DFT results

- α-Al2O3 (R-3c, rhombohedral), Al-site Ta (Ta_Al), spin magnetic moments of 1 and 2 μB in charge states +1 and 0, respectively: DD-r2SCAN configuration coordinate displacement ΔQ for the +1/0 transition 1.24 amu^½ Å, largest single-atom relaxation between charge states +1 and 0 0.12 Å